Calculated properties

| compound | case | functional | remark | segregation energy from its most stable site in bulk Ru (negative if bound) [eV] |
|---|---|---|---|---|
| H guest atom in an interstitial hole of the asymmetric 70° (10 -6 -4 1)/(8 -6 -2 -9) grain boundary of A3 (hcp) Ru | site ranked 2 of 112 from the most stable by a learned potential, 0.99 solute atoms per nm² | RPBE | not checked against measurements | -0.30 |